Simulation summary

Formula, Symmetry, System, Method, Result
CmAs, -, "(001) thin film, approx. 12 Å thick, with Y on the outermost Cm sites", HSE06, density of electronic states g(E) within roughly 0.2 eV on either side of the Fermi level 0.037 states/eV per atom; spin polarization near the Fermi level 75.91 %; largest local magnetic moment (spin contribution) 6.811 μ_B
LaAl3O6, C2/c, "(001) surface, 5.4 Å film", PBEsol, surface energy γ 1.19 J/m2